compound, space group, theory, mean distance from the I site to its first shell of neighbours [Å]
Sb4Bi3I3, C2/m, PBE, 3.231
HfZrI8, No. 3, PBE+D3(BJ), 2.866
HfSnI8, P2, PBE+D3(BJ), 2.887